Simulation summary

With r2SCAN on r2SCAN+rVV10 geometries, we obtain for a surface Mo atom (bonded to 10 Mo, and to 3 C of the adsorbate; 0.1 Å above the adsorbate-free surface's top heavy atom) beside intact adsorbed acetylacetone (enol) on clean Mo(110) (coverage 0.89 per nm²) a Bader charge of Mo (ground state) of 0.29 e and a Bader charge of Mo (with the core hole, counting its charge) of -0.16 e.